Crystal & Symmetry & Theory & Remark & Result \\
\hline
LiTaO2 & P63/mmc & hybrid DFT (HSE06) & - & calculated band gap 2.71 eV \\
KSnAs & P6$_3$mc & DFT-PBE & - & calculated least direct gap 0.46 eV \\
RbTiTaO$_5$ & P2$_1$/m & DFT (r2SCAN) & - & density 5.24 g/cm³; energy above competing phases 15 meV/atom; cohesive energy 6.49 eV/atom \\
La$_4$Pd$_5$Bi$_4$ & P$\bar{4}$3m & DFT (r2SCAN) & - & ratio of the density of states at the Fermi level to its mean on the emptier side 0.27; mean density of states on the emptier side 0.40 per eV per atom \\
Cs2PbSn & Pmmn & hybrid DFT (HSE06) & - & calculated band gap 1.30 eV \\
CuW$_3$TeI$_5$ & P$\bar{1}$ & r²SCAN+rVV10 & - & volume 29.5 Å³ per atom \\
NaCaBi & P6$_3$/mmc & r²SCAN+rVV10 & - & bulk modulus 32 GPa \\
CsRhCl$_3$ & Pm$\bar{3}$m & r²SCAN+rVV10 & - & spin polarisation of a current along its best direction 0.0 %; largest altermagnetic splitting 0.00 eV; mean altermagnetic splitting 0.000 eV \\
RbTiF4 & #127 & r²SCAN+U & - & energy of formation -3.53 eV per atom \\
Cs$_4$Pb$_4$Sn$_5$ & Cm & DFT-PBE & - & calculated band gap 0.97 eV \\
Cu$_3$Ti$_2$O$_6$ & C2/m & DFT (r2SCAN) & the magnetic order is undecided & largest atomic moment 0.65 μB; magnetisation 0.00 T; lead of parallel spins over the best other order -0.5 meV per magnetic atom \\
NaLiSb2O4 & P-1 & DFT (r2SCAN) & - & energy above competing phases 40 meV/atom \\